DFT-PBE run on AuIrF7 (C2/c) finished: volume = 22.4 Å³/atom
DFT-HSE06 run on CoAu3Cl6 (C2/m) finished: computed band gap = 1.98 eV
PBEsol+U+V run on FeB2O3F2 (Cm) finished: d share of the valence-band top by PBEsol+U+V = 47 %, mean U by linear response = 7.06 eV, mean V to the ligands by linear response = 1.00 eV
r2SCAN+U+rVV10 run on MnTcO3 (R3c) finished: density = 6.08 g/cm³, energy above competing phases = -1 meV/atom
r2SCAN+U run on trirutile LiNiFeF6 (P4_2nm) finished: spin polarisation of a current along its best direction = 0.0 %, largest altermagnetic splitting = 0.00 eV, mean altermagnetic splitting = 0.000 eV, lead of the best altermagnetic order over the best other = -0.8 meV per magnetic atom
r2SCAN+U run on Bi2ZnFeO6 (Pm) finished: volume = 13.2 Å³/atom
DFT-HSE06 run on CdC2O4 (P21/c) finished: computed least direct gap = 5.26 eV, density = 3.88 g/cm³, energy above competing phases = 84 meV/atom
DFT-r2SCAN run on Zr6Cd2O (Fm-3m) finished: formation energy = -0.67 eV/atom